Computed values

According to GGA-PBE, ordered PbSi1.5Ge2.5 in Cm has a mean Pb–neighbor distance (4 nearest neighbors) of 2.737 angstrom.
According to GGA-PBEsol, GePbN2O in Cm has a mean Pb–neighbor distance (4 nearest neighbors) of 2.123 angstrom.
According to LDA, Sn3PbGe2Si2 in Fmm2 has a mean Pb–neighbor distance (4 nearest neighbors) of 2.745 angstrom.
At the GGA-PBEsol level, PbSn in Cm shows a mean Pb–neighbor distance (4 nearest neighbors) of 2.936 angstrom.
According to GGA-PBE, PbSiGe2 in Cm has a mean Pb–neighbor distance (4 nearest neighbors) of 2.750 angstrom.